{"formula": "Si: silicon with 1 C and 2 Si added, structure 459b18", "xc": "PBEsol", "energy relative to the starting structure [eV]": 0.90}